Computed values

cyclic CH(O)CHCHCHCH adsorbed on the Rh(211) surface by rev-vdW-DF2 => smallest bond length between O of the adsorbate and Rh of the surface 1.98 Å, smallest bond length between C of the adsorbate and Rh of the surface 2.14 Å, d_O–C of the adsorbed species 1.41 Å, maximum C–C bond distance in the adsorbate 1.54 Å